Task: estimate the DFT (PBEsol) result for BeSiP2 [Pna2_1] (remark: doubtful).
Answer: average electronic part of the relative permittivity 9.791 and orientationally averaged refractive index in the long-wavelength limit 3.129